Computed values

compound & symmetry & system & functional & calculated widest gap near the Fermi level [eV] & calculated gap between filled and empty levels [eV] \\
\hline
pyrochlore Lu2Ge2O7 & Fd-3m, No. 227 & Ga_Ge, 1 in 8 & HSE06 & 5.278 & 0.000 \\